crystal; symmetry; system; theory; remark; result
BaSi2; C2/m; (010) surface, 10.4 Å film; DFT-LDA; doubtful: it includes the strain energy of another functional's geometry; surface energy 0.83 J/m^2
Rh3Ni4; -; (001) film, about 12 Å thick ({100} on the underlying cubic axes), with Ir for the outermost Rh; HSE; doubtful; vacuum work function 5.30 eV
tetragonal W3Mo2Si10; I4/mmm, #139; -; GGA-PBEsol; -; "density of states within about 0.4 eV of the Fermi energy 0.127 states/eV per atom; isotropic shear modulus μ (Hill approximation) 196.6 GPa; Hill-averaged Young's modulus 457.9 GPa; elastic tensor component C11 432.9 GPa; elastic tensor component C12 123.0 GPa; elastic tensor component C13 98.53 GPa"
Rb3HCl2; -; (11-20) film, about 9 Å thick ({110} on the underlying cubic axes), with K for the outermost Rb; GAM; -; theoretical lowest direct bandgap 2.701 eV
trigonal Fe4Co; P-3m1, #164; -; HSE; -; density of states within about 0.2 eV of the Fermi energy 0.841 states/eV per atom
triclinic SrCaIrAuIn4; P1, #1; -; PET-OMat-S (machine-learned potential); -; ΔEf -0.49 eV/atom
TiWB2; Pmc21; -; GGA-PBEsol; without LO-TO splitting; highest Γ-point phonon frequency 701 cm^-1
tetragonal BaCaNi2Si2; P4mm, #99; Lu_Ba defect, site fraction 1/4; r²SCAN; -; ΔE_sub -0.22 eV